## tetragonal (P42/nmc) Hf0.5Zr0.5O2:La with La at a cation-site fraction of 6.25% and compensating V_O at an O-site fraction of 1.56%, Hf15Zr15La2O63 SQS supercell, one configuration, matched to the polar phase's (111) plane at -3% biaxial strain, own lowest-energy orientation
r2SCAN+rVV10 results
remark: the tetragonal cell is distorted, and is tetragonal only on average
effective CN of La: 7.1
average bond length lav of La: 2.430 angstrom
effective CN of Hf: 6.1
average bond length lav of Hf: 2.114 angstrom
effective CN of Zr: 6.2
average bond length lav of Zr: 2.130 angstrom

## La/Ga co-doped CaTiO3 perovskite (1 La replacing Ca and 1 Ga replacing Ti per 8 f.u.), SG P1, 1 SQS cell, unstressed
r2SCAN+rVV10 results
remark: not checked against measurements
effective coordination number (ECN) of lanthanum: 8.4
maximum deviation of lanthanum from its ideal crystallographic position: 0.15 angstrom
mean distance between titanium and its coordinating neighbours: 1.951 angstrom
shortest Ti bond length: 1.896 angstrom
effective coordination number (ECN) of titanium: 5.9
maximum deviation of titanium from its ideal crystallographic position: 0.07 angstrom

## perovskite SrTiO3 with 1 La for Sr and 1 Al for Ti in 4 formula units, lowest arrangement found, (001) film at -1% biaxial strain, space group P2
r2SCAN+rVV10 results
remark: not checked against measurements; for one orientation of the dopants
effective coordination number (ECN) of lanthanum: 10.9
maximum deviation of lanthanum from its ideal crystallographic position: 0.09 angstrom
mean distance between titanium and its coordinating neighbours: 1.945 angstrom
shortest Ti bond length: 1.930 angstrom
effective coordination number (ECN) of titanium: 6
maximum deviation of titanium from its ideal crystallographic position: 0.03 angstrom

## tetragonal (P42/nmc) ZrO2 co-doped with La on 6.25% and Al on 6.25% of the cation sites, with compensating vacancies on 3.12% of the O sites, σ = 0, single SQS configuration, Zr28La2Al2O62
r2SCAN+rVV10 results
remark: the tetragonal cell is distorted, and is tetragonal only on average
effective CN of La: 7.5
average bond length lav of La: 2.464 angstrom
effective CN of Zr: 6.6
average bond length lav of Zr: 2.144 angstrom
effective CN of Al: 4.0
average bond length lav of Al: 1.800 angstrom

## La-doped monoclinic ZrO2 (P21/c) with La on 6.25% of cation sites and charge-compensating vacancies on 1.56% of O sites, σ = 0, single SQS configuration, Zr30La2O63
r2SCAN+rVV10 results
effective CN of La: 6.2
average bond length lav of La: 2.364 angstrom
effective CN of Zr: 6.6
average bond length lav of Zr: 2.143 angstrom
effective CN of O: 3.4
average bond length lav of O: 2.149 angstrom

## anatase TiO2 co-doped with 1 La and 1 Sb on Ti sites per 8 formula units, lowest-energy configuration found, zero stress, space group P1
r2SCAN+rVV10 results
remark: not checked against measurements
effective coordination number (ECN) of lanthanum: 5.6
maximum deviation of lanthanum from its ideal crystallographic position: 0.11 angstrom
mean distance between antimony and its coordinating neighbours: 1.975 angstrom
shortest Sb bond length: 1.958 angstrom
effective coordination number (ECN) of antimony: 6
maximum deviation of antimony from its ideal crystallographic position: 0.24 angstrom

## tetragonal (P42/nmc) ZrO2 with La on 3.12% of the cation sites and Ta on 3.12% of the cation sites, stress-free, one quasi-random Zr30LaTaO64 cell
r2SCAN+rVV10 results
effective CN of La: 7.8
average bond length lav of La: 2.397 angstrom
effective CN of Zr: 6.6
average bond length lav of Zr: 2.153 angstrom
effective CN of Ta: 4.4
average bond length lav of Ta: 1.935 angstrom

## polar orthorhombic (Pca21) ZrO2 with La on 6.25% of the cation sites and compensating vacancies on 1.56% of the O sites, with the dopants filling adjacent cation planes in turn, normal to the polar phase's b axis, supercell of Zr30La2O63, σij = 0 for all components
r2SCAN+rVV10 results
effective CN of La: 6.9
average bond length lav of La: 2.409 angstrom
effective CN of Zr: 6.6
average bond length lav of Zr: 2.144 angstrom
effective CN of O: 3.3
average bond length lav of O: 2.148 angstrom

## tetragonal (P42/nmc) Hf0.5Zr0.5O2:La with La at a cation-site fraction of 18.8% and compensating V_O at an O-site fraction of 4.69%, σ = 0, single SQS configuration, Hf13Zr13La6O61
r2SCAN+rVV10 results
remark: the tetragonal cell is distorted, and is tetragonal only on average; nearer to cubic than to tetragonal
effective CN of La: 7.6
average bond length lav of La: 2.454 angstrom
effective CN of Hf: 6.6
average bond length lav of Hf: 2.132 angstrom
effective CN of Zr: 6.5
average bond length lav of Zr: 2.154 angstrom

## monoclinic (P21/c) HfO2 with La on 6.25% of the cation sites and Mo on 3.12% of the cation sites, stress-free, one quasi-random Hf29La2MoO64 cell
r2SCAN+rVV10 results
effective CN of La: 6.6
average bond length lav of La: 2.349 angstrom
effective CN of Hf: 6.7
average bond length lav of Hf: 2.129 angstrom
effective CN of Mo: 5.6
average bond length lav of Mo: 1.939 angstrom

## ZrO2 in the tetragonal P42/nmc structure with La replacing 3.12% of the cations and Cl replacing 1.56% of the anions, σ = 0, single SQS configuration, Zr31LaO63Cl
r2SCAN+rVV10 results
remark: the tetragonal cell is distorted, and is tetragonal only on average
effective CN of La: 7.8
average bond length lav of La: 2.413 angstrom
effective CN of Zr: 6.3
average bond length lav of Zr: 2.144 angstrom
effective CN of O: 3.2
average bond length lav of O: 2.149 angstrom

## tetragonal (P42/nmc) HfO2 with La on 6.25% of the cation sites and Nb on 6.25% of the cation sites, clamped to the polar phase's (001) plane at 0% biaxial strain, in its own lowest orientation, one quasi-random Hf28La2Nb2O64 cell
r2SCAN+rVV10 results
remark: the tetragonal cell is distorted, and is tetragonal only on average
effective CN of La: 7.7
average bond length lav of La: 2.411 angstrom
effective CN of Hf: 6.5
average bond length lav of Hf: 2.130 angstrom
effective CN of Nb: 4.6
average bond length lav of Nb: 1.933 angstrom

## La-doped monoclinic Hf0.5Zr0.5O2 (P21/c) with La on 12.5% of cation sites and charge-compensating vacancies on 3.12% of O sites, Hf14Zr14La4O62 SQS supercell, one configuration, matched to the polar phase's (111) plane at +2% biaxial strain, own lowest-energy orientation
r2SCAN+rVV10 results
effective CN of La: 6.6
average bond length lav of La: 2.398 angstrom
effective CN of Hf: 6.4
average bond length lav of Hf: 2.119 angstrom
effective CN of Zr: 6.4
average bond length lav of Zr: 2.137 angstrom

## tetragonal (P42/nmc) ZrO2 co-doped with 6.25 at.% La and 6.25 at.% Nb (cation basis), Zr28La2Nb2O64 SQS supercell, one configuration, matched to the polar phase's (001) plane at 0% biaxial strain, own lowest-energy orientation
r2SCAN+rVV10 results
effective CN of La: 7.8
average bond length lav of La: 2.416 angstrom
effective CN of Zr: 6.4
average bond length lav of Zr: 2.147 angstrom
effective CN of Nb: 4.3
average bond length lav of Nb: 1.920 angstrom

## tetragonal (P42/nmc) HfO2 with La on 6.25% of the cation sites and compensating vacancies on 1.56% of the O sites, clamped to the polar phase's (111) plane at -2% biaxial strain, in its own lowest orientation, one quasi-random Hf30La2O63 cell
r2SCAN+rVV10 results
remark: the tetragonal cell is distorted, and is tetragonal only on average
effective CN of La: 7.8
average bond length lav of La: 2.436 angstrom
effective CN of Hf: 6.7
average bond length lav of Hf: 2.131 angstrom
effective CN of O: 3.4
average bond length lav of O: 2.139 angstrom

## lanthanum-doped TiO2 anatase (2 La in place of titanium and 1 vacant oxygen site in 8 formula units), lowest-energy configuration found, zero stress, space group P1
r2SCAN+rVV10 results
remark: not checked against measurements; the anatase cell is probably only metastable; the anatase cell is partly reconstructed
effective coordination number (ECN) of lanthanum: 6.3
maximum deviation of lanthanum from its ideal crystallographic position: 0.98 angstrom
maximum deviation of oxygen from its ideal crystallographic position: 1.53 angstrom

## lanthanum- and tantalum-codoped HfO2, space group Pbcn (No. 60), cation-site fractions 6.25% La and 6.25% Ta, σ = 0, single SQS configuration, Hf28La2Ta2O64
r2SCAN+rVV10 results
effective CN of La: 6.2
average bond length lav of La: 2.370 angstrom
effective CN of Hf: 5.8
average bond length lav of Hf: 2.083 angstrom
effective CN of Ta: 5.6
average bond length lav of Ta: 1.987 angstrom

## ZrO2 in the tetragonal P42/nmc structure with La replacing 6.25% of the cations and F replacing 3.12% of the anions, σ = 0, single SQS configuration, Zr30La2O62F2
r2SCAN+rVV10 results
effective CN of La: 7.8
average bond length lav of La: 2.415 angstrom
effective CN of Zr: 6.6
average bond length lav of Zr: 2.153 angstrom
effective CN of O: 3.3
average bond length lav of O: 2.161 angstrom

## La/Nb-codoped ZrO2 in the antipolar Pbca phase, 3.12 cation% La and 3.12 cation% Nb, σ = 0, single SQS configuration, Zr30LaNbO64
r2SCAN+rVV10 results
effective CN of La: 6.9
average bond length lav of La: 2.375 angstrom
effective CN of Zr: 6.8
average bond length lav of Zr: 2.150 angstrom
effective CN of Nb: 6.6
average bond length lav of Nb: 2.049 angstrom

## tetragonal (P42/nmc) HfO2:La with La at a cation-site fraction of 12.5% and compensating V_O at an O-site fraction of 3.12%, Hf28La4O62 SQS supercell, one configuration, matched to the polar phase's (001) plane at -2% biaxial strain, own lowest-energy orientation
r2SCAN+rVV10 results
remark: the tetragonal cell is distorted, and is tetragonal only on average
effective CN of La: 7.5
average bond length lav of La: 2.427 angstrom
effective CN of Hf: 6.6
average bond length lav of Hf: 2.129 angstrom
effective CN of O: 3.3
average bond length lav of O: 2.144 angstrom